{"formula": "AlH(CH3) adsorbed on Al-terminated θ-CuAl2(001) precovered with 15.7 Al per nm²", "case": "1.46 nm² surface supercell", "xc": "optB88-vdW//rev-vdW-DF2", "remark": "the same calculation in rev-vdW-DF2 missed its lab check on clean surfaces", "formation energy (against Al(s) and CH4(g)) [eV]": 0.06, "change in adsorption energy from the clean surface (positive if weaker) [eV]": 0.28}
{"formula": "N(CH3)2 on Si-precovered (8.8 nm⁻²), Si-terminated C54-TiSi2(111)", "case": "1.82 nm² surface supercell", "xc": "r²SCAN+rVV10//rev-vdW-DF2", "remark": "the same calculation in rev-vdW-DF2 missed its lab check on clean surfaces; the surface itself rearranges; the search may have missed a lower arrangement of the layer", "formation energy (against CH4(g), NH3(g) and H2(g)) [eV]": 1.14}
{"formula": "interstitial F in amorphous In-Ga-Zn-O with an In:Ga:Zn atomic ratio of 2:1:2", "case": "site of a twofold-coordinated fluoride anion at charge -1, F–Zn and F–In distances of 1.97 and 2.32 Å respectively, Fermi energy at the conduction band edge, with respect to ½F2", "xc": "HSE06 (relaxed in HSE06)", "remark": "a learned potential made the glass; not checked against measurements; one site in one model", "formation energy (charge -1) [eV]": -2.95}
{"formula": "Mo(C6H6)(CO)(ads) on O-precovered Mo(110) with an O areal density of 8.0 × 10^14 cm⁻²", "case": "1.12 nm² surface supercell", "xc": "RPBE//rev-vdW-DF2", "remark": "the same calculation in rev-vdW-DF2 missed its lab check on clean surfaces; the layer rearranges into a higher form than its reference, and a lower one may exist", "formation energy (against Mo(s), CH4(g), H2O(g) and H2(g)) [eV]": 8.98}
{"formula": "SiN(C(CH3)(NCH(CH3)2))(CH(CH3)2) adsorbed on Si-terminated NiSi2(111)", "xc": "r²SCAN+rVV10//rev-vdW-DF2", "remark": "the same calculation in rev-vdW-DF2 missed its lab check", "formation energy (against CH4(g), NH3(g), SiH4(g) and H2(g)) [eV]": 6.33}
{"formula": "adsorbed CHC(O)CCO on Ir(211)", "xc": "rev-vdW-DF2", "remark": "this method missed its lab check", "formation energy (against CH4(g), H2O(g) and H2(g)) [eV]": 5.13}
{"formula": "O vacancy near the interface in HfO2/SiO2/Si(001)", "case": "2.2 Å into the amorphous SiO2 from interface 4, the lower (001) face of Si against SiO2, at a site bonded to 2 Si, Fermi level at the VBM of Si, against O2 molecules", "xc": "HSE06", "remark": "one site in one model; not checked against measurements", "formation energy (charge +1) [eV]": 5.55, "formation energy (charge 0) [eV]": 5.13}
{"formula": "CNH adsorbed on Sc/Si-terminated ScSi(010) (axes c < a < b)", "xc": "optB88-vdW//rev-vdW-DF2", "remark": "the same calculation in rev-vdW-DF2 missed its lab check", "formation energy (against CH4(g), NH3(g) and H2(g)) [eV]": 1.29}
{"formula": "adsorbed CH3CH2CHC on Ru(10-15)", "xc": "r²SCAN+rVV10//rev-vdW-DF2", "remark": "the same calculation in rev-vdW-DF2 missed its lab check", "formation energy (against CH4(g) and H2(g)) [eV]": 2.39}
{"formula": "adsorbed CH3N(CH2)CH2CH(CH3)O on Ni(111)", "xc": "rev-vdW-DF2", "remark": "this method missed its lab check", "formation energy (against CH4(g), NH3(g), H2O(g) and H2(g)) [eV]": 3.69}
{"formula": "CH2C(C)CH on CsCl-type RuSi(110) terminated by both Ru and Si", "xc": "rev-vdW-DF2", "remark": "this method missed its lab check", "formation energy (against CH4(g) and H2(g)) [eV]": 5.60}
{"formula": "SiH2 adsorbate on the Si termination of HfSi(210) (axis convention b < c < a)", "xc": "r²SCAN+rVV10//rev-vdW-DF2", "remark": "the same calculation in rev-vdW-DF2 missed its lab check", "formation energy (against SiH4(g) and H2(g)) [eV]": -0.74}
{"formula": "CHNH2 adsorbed on Si-terminated NbSi2(10-12)", "xc": "optB88-vdW//rev-vdW-DF2", "remark": "the same calculation in rev-vdW-DF2 missed its lab check; the surface itself rearranges", "formation energy (against CH4(g), NH3(g) and H2(g)) [eV]": 0.76}
{"formula": "B adatom on Si-terminated tetragonal MoSi2(112)", "xc": "rev-vdW-DF2", "remark": "this method missed its lab check; the surface itself rearranges; an adsorbed atom has sunk below the surface", "formation energy (against BH3(g) and H2(g)) [eV]": -0.60}
{"formula": "amorphous Ga2O3 with one added water molecule (intact or forming two hydroxyl groups)", "case": "at a site beside a void where it rests at charge 0 as two hydroxyls, with O bonded to Ga at 1.93 Å, Ga at 2.07 Å, Ga at 2.23 Å, and O bonded to Ga at 1.98 Å, Ga at 2.05 Å, Fermi level at the conduction band minimum, against water vapour", "xc": "HSE06", "remark": "a learned potential made the glass; not checked against measurements, and a related check on crystals missed; without dispersion; one site in one model", "formation energy (charge 0) [eV]": -0.70}
{"formula": "interstitial H atom near the interface of Al0.25Ga0.75N strained in-plane to GaN(0001)", "case": "0.1 Å into the Al0.25Ga0.75N from interface 2, the N face, (000-1), of GaN against Al0.25Ga0.75N, bonded to 1 Ga + 1 N at charge +1, bonded to 1 Al + 2 Ga at charge -1, Fermi level at the VBM of GaN, against H2 molecules", "xc": "r2SCAN", "remark": "one site in one model; its depth differs with its charge; not checked against measurements", "formation energy (charge +1) [eV]": -0.03}
{"formula": "N_O defect in a-In-Ga-Zn-O with a cation ratio of In:Ga:Zn = 3:2:1", "case": "O site originally coordinated by two Ga (1.98, 2.11 Å) and two In (2.12, 2.19 Å), Fermi level at the CBM, relative to ½N2 and ½O2", "xc": "HISS", "remark": "a learned potential made the glass; not checked against measurements, and a related check on crystals missed; one site in one model", "formation energy (charge +1) [eV]": 6.62, "formation energy (charge -1) [eV]": 3.61}
{"formula": "NH2NH adsorbed on Rh(111) precovered with 11.9 F per nm²", "case": "1.01 nm² cell", "xc": "RPBE//rev-vdW-DF2", "remark": "the same calculation in rev-vdW-DF2 missed its lab check on clean surfaces", "formation energy (against NH3(g) and H2(g)) [eV]": 0.77, "change in adsorption energy from the clean surface (positive if weaker) [eV]": -0.73}
{"formula": "SiHCH2CHCH2 on Ni/Si-terminated NiSi(111)", "xc": "RPBE//rev-vdW-DF2", "remark": "the same calculation in rev-vdW-DF2 missed its lab check; the surface itself rearranges", "formation energy (against CH4(g), SiH4(g) and H2(g)) [eV]": 2.26}
{"formula": "atomic H adsorbed on Al/Ni-terminated NiAl(110) precovered with 8.5 CO per nm²", "case": "0.94 nm² surface supercell", "xc": "optB88-vdW//rev-vdW-DF2", "remark": "the same calculation in rev-vdW-DF2 missed its lab check on clean surfaces", "formation energy (against H2(g)) [eV]": 0.19, "change in adsorption energy from the clean surface (positive if weaker) [eV]": 0.44}
{"formula": "missing silicon atom near the interface of pseudomorphic Si0.75Ge0.25 on Si(001)", "case": "0.7 Å into the Si from interface 1, at a site bonded to 4 Si, Fermi level at the VBM of Si0.75Ge0.25, against Si", "xc": "HISS", "remark": "one site in one model; not checked against measurements", "formation energy (charge -2) [eV]": 6.22}
{"formula": "Ir(C2H4)2 adsorbed on Si-terminated IrSi(011) (axes b < a < c)", "xc": "r²SCAN+rVV10//rev-vdW-DF2", "remark": "the same calculation in rev-vdW-DF2 missed its lab check", "formation energy (against Ir(s), CH4(g) and H2(g)) [eV]": 2.92}
{"formula": "Ti(HF)NF2 on N/Ti-terminated TiN(100)", "xc": "rev-vdW-DF2", "remark": "this method missed its lab check; a bond is so stretched that an adsorbate may be little more than its pieces; some starts fell apart, so it may be short-lived", "formation energy (against Ti(s), HF(g), NH3(g) and H2(g)) [eV]": -5.06}
{"formula": "adsorbed SiI3 on Cu(111)", "xc": "rev-vdW-DF2", "remark": "this method missed its lab check; some starts fell apart, so it may be short-lived", "formation energy (against HI(g), SiH4(g) and H2(g)) [eV]": -3.72}
{"formula": "CHCHO adsorbed on W(110)", "xc": "optB88-vdW//rev-vdW-DF2", "remark": "the same calculation in rev-vdW-DF2 missed its lab check", "formation energy (against CH4(g), H2O(g) and H2(g)) [eV]": 0.80}
{"formula": "H interstitial near the m-ZrO2(001)/a-SiO2 interface", "case": "0.9 Å into the amorphous SiO2 from interface 1, bonded to 1 O at charge +1, bonded to 1 Si at charge -1, Fermi level at the VBM of monoclinic ZrO2, against H2 molecules", "xc": "HSE06", "remark": "one site in one model; its depth differs with its charge; not checked against measurements", "formation energy (charge +1) [eV]": -3.98}
{"formula": "Si vacancy near the interface of SiO2 on 4H-SiC(11-20)", "case": "0.7 Å into the 4H-SiC from interface 2, at a site bonded to 3 C + 1 O, Fermi level at the VBM of 4H-SiC, against Si", "xc": "HISS", "remark": "one site in one model; the defect moves or rebonds away from this site; includes a wider rearrangement of the stack; probably a metastable form; not checked against measurements", "formation energy (charge -2) [eV]": 9.97}
{"formula": "SiClF on Ni-terminated delta-Ni2Si(100) (axes b < a < c)", "xc": "optB88-vdW//rev-vdW-DF2", "remark": "the same calculation in rev-vdW-DF2 missed its lab check", "formation energy (against HF(g), SiH4(g), HCl(g) and H2(g)) [eV]": -3.13}
{"formula": "O interstitial in amorphous In-Zn-O (In:Zn = 1:1)", "case": "site whose q = 0 optimized structure is a peroxide, cation distances 2.12 Å (Zn) and 2.19 Å (In) for one O, 2.25, 2.34 and 2.55 Å (all In) for the other, n-type limit with EF at the CBM, ½O2 reservoir", "xc": "r2SCAN", "remark": "a learned potential made the glass; not checked against measurements, and a related check on crystals missed; one site in one model; includes a lasting rearrangement of the glass", "formation energy (charge -2) [eV]": 0.07}
{"formula": "O interstitial in amorphous In-Ga-O (In:Ga = 2:1)", "case": "at a site where it rests at charge 0 as a peroxide ion, with O bonded to Ga at 1.98 Å, In at 2.30 Å, In at 2.32 Å, and O bonded to Ga at 2.13 Å, In at 2.13 Å, Fermi level at the conduction band minimum, against ½O2", "xc": "DD-PBE0", "remark": "a learned potential made the glass; not checked against measurements, and a related check on crystals missed; a single hole may be bound too weakly; one site in one model", "formation energy (charge -1) [eV]": 0.45}
{"formula": "cyclo[CH2CHCHCHCHCHCHCH] on the Si termination of PtSi(011) (axis setting b < a < c)", "xc": "r²SCAN+rVV10//rev-vdW-DF2", "remark": "the same calculation in rev-vdW-DF2 missed its lab check", "formation energy (against CH4(g) and H2(g)) [eV]": 8.39}
{"formula": "OH on Al/Rh-terminated RhAl(110)", "xc": "RPBE//rev-vdW-DF2", "remark": "the same calculation in rev-vdW-DF2 missed its lab check", "formation energy (against H2O(g) and H2(g)) [eV]": -0.18}